Calculations on the (100) BiCdClS₂ surface (C2/m) (12.7 Å film) with PET-OMAD-S (machine-learned potential) yield a surface energy γ of 0.4 J/m^2. With PBEsol, we obtain for the (0001) surface of RhNi3 (P63/mmc) (8.2 Å film) a net spin moment of 0.8 μB/atom.